First-principles data

Compound & Space group & Case & Theory & Remark & Result \\
\hline
Pb2Si3C5 & C2 & neutral Pb interstitial, 30-atom cell, from the pure elements & PET-MAD-S 1.6 (machine-learned potential) & - & formation energy 8.54 eV \\
S1 Te1 W1 & #160 & freestanding sheet, 1 layer & PBE+D3(BJ) & doubtful & electron affinity 4.40 eV \\
Ge2 P6 Si3 Sn1 & - & freestanding sheet & PBE0@PBE & - & calculated band gap 2.99 eV \\
Bi1 Sb1 Se2 Te1 & #166 & - & PBEsol+D3 & - & hole mass (harmonic mean over directions) 0.126 m_e \\
ordered Cd0.5Hg0.5S & #156 & - & B3LYP & - & calculated widest gap near the Fermi level 1.646 eV; calculated gap between filled and empty levels 1.646 eV \\
PbS2 & I4/mcm & (100) surface, 6.1 Å film & GGA-PBEsol & - & ionization energy 4.79 eV \\
Re1 Si1 Zr1 & #157 & neutral hydrogen in an interstitial position, 27-atom cell, from the pure elements & r2SCAN meta-GGA & - & formation energy 0.04 eV \\
zinc-blende HgSe (110) surface & #216 & 4.3 Å film & GGA-PBEsol & - & electron affinity 4.20 eV \\
ordered AlAs0.5Sb0.5 (11-20) surface & #160 & 6.3 Å film & WC & - & ionization energy 5.03 eV \\
Co1 Fe1 Pd2 (110) surface & #47 & 6.6 Å film & r2SCAN meta-GGA & - & density of states within about 0.2 eV of the Fermi level 0.645 states/eV per atom; spin polarisation near the Fermi level -65.68 %; largest spin moment on one atom 3.383 μB \\
Ni3 Pt2 (100) surface & #12 & 3.7 Å film & MEAM (force field) & - & surface energy 1.92 J/m² \\
ordered Mg0.5Zn0.5Te (11-20) surface & #156 & 6.7 Å film & HSE06@PBE & - & calculated band gap 3.08 eV \\
ZrTiO4 & I-4m2 & (100) surface, 7.7 Å film & DFT-LDA & - & mean distance to the nearest neighbour 1.897 Å; distance between the film's outermost nuclei 6.607 Å; shortest distance between two atoms 1.758 Å \\
Na3As-type Li3P (10-10) surface & - & 14.6 Å film & GGA-PBE & - & ionization energy 3.85 eV \\
ordered Si0.5Ge0.5 (010) surface & #44 & 12.9 Å film, hydrogen-capped & GGA-PBEsol & - & electron affinity 3.95 eV \\
Ge2 Ni1 Ru1 (100) surface & #4 & 14.1 Å film & GGA-PBEsol & - & surface energy 1.72 J/m² \\